Computed values

formula; system; functional; remark; average initial-state O 1s core-level binding energy shift relative to the same atoms in the defect-free structure [eV]
InGaZnO4 (amorphous, quench rate = 3 K/ps); "12 O atoms (those within 4 Å of the defect) at interstitial H (charge -1; as H on metal; nearest metals Zn at 1.8 Å, In at 1.9 Å, Zn at 2.5 Å, In at 3.4 Å and Zn at 3.5 Å)"; DFT (r2SCAN); "not checked against measurements; a learned potential made the glass; usually not the lowest form at this charge; includes a lasting rearrangement of the glass; without the cell's charged background, about 0.2 eV higher per unit of positive charge"; 0.13